First-principles data

[r2SCAN meta-GGA] Mg4Au3 (space group R-3m): imaginary dielectric function ε2 (interband only) at 3 eV = 6.4, imaginary dielectric function ε2 (interband only) at 5 eV = 3.8
[r2SCAN meta-GGA] Y3Ni3Ir (space group Cmcm, #63): imaginary dielectric function ε2 (interband only) at 0.5 eV = 57, imaginary dielectric function ε2 (interband only) at 0.75 eV = 49, imaginary dielectric function ε2 (interband only) at 1 eV = 41, imaginary dielectric function ε2 (interband only) at 1.25 eV = 35, imaginary dielectric function ε2 (interband only) at 1.5 eV = 30, imaginary dielectric function ε2 (interband only) at 2 eV = 22
[r2SCAN meta-GGA] Ca3NiGa3Si2 (space group P-62m): imaginary dielectric function ε2 (interband only) at 3 eV = 16, imaginary dielectric function ε2 (interband only) at 5 eV = 5.9
[r2SCAN meta-GGA] Ag3In (space group P63/mmc): imaginary dielectric function ε2 (interband only) at 3 eV = 5.5, imaginary dielectric function ε2 (interband only) at 5 eV = 3.4
[r2SCAN meta-GGA] YRu3Si2 (space group P6/mmm, #191): imaginary dielectric function ε2 (interband only) at 3 eV = 12, imaginary dielectric function ε2 (interband only) at 5 eV = 6.6
[r2SCAN meta-GGA] HfTiMnIr (space group F-43m, #216): imaginary dielectric function ε2 (interband only) at 3 eV = 25, imaginary dielectric function ε2 (interband only) at 5 eV = 15
[r2SCAN meta-GGA] Sc5NiPt4 (space group P4/mmm, #123): imaginary dielectric function ε2 (interband only) at 0.5 eV = 13, imaginary dielectric function ε2 (interband only) at 0.75 eV = 7.3, imaginary dielectric function ε2 (interband only) at 1 eV = 11, imaginary dielectric function ε2 (interband only) at 1.25 eV = 7.7, imaginary dielectric function ε2 (interband only) at 1.5 eV = 7.1, imaginary dielectric function ε2 (interband only) at 2 eV = 6.5
[r2SCAN meta-GGA] Zr3Rh2PdIn2Al (space group Amm2, #38): imaginary dielectric function ε2 (interband only) at 0.5 eV = 30, imaginary dielectric function ε2 (interband only) at 0.75 eV = 23, imaginary dielectric function ε2 (interband only) at 1 eV = 32, imaginary dielectric function ε2 (interband only) at 1.25 eV = 30, imaginary dielectric function ε2 (interband only) at 1.5 eV = 25, imaginary dielectric function ε2 (interband only) at 2 eV = 25